Computed values

According to r2SCAN+rVV10, PdLaSb (No. 194) has a Δa/a_0 in percent at a ΔV/V_0 of 1% of 0.20 and a percent expansion of the c axis for 1% volume expansion of 0.60.

At the r²SCAN level, CaV2O6 (C2/c) shows a Δa/a_0 in percent at a ΔV/V_0 of 1% of 0.18, a relative change in lattice constant b (%) for a volume expansion of 1% of 0.52 and a percent expansion of the c axis for 1% volume expansion of 0.23.